DFT results

gallium(III) nitride (GaN), Pd substitutional on Ga, charge 0, spin 3/2, about C3v symmetry, nucleus: Pd with 4 N at 2.09 Å, part of the defect and with the most spin by r2SCAN on HSE06 geometries (remark: transition-metal guests' couplings missed their lab check; the orbital term is left out, and may be large) => b(¹⁰⁵Pd) [A∥ = a + 2b] 0.15 MHz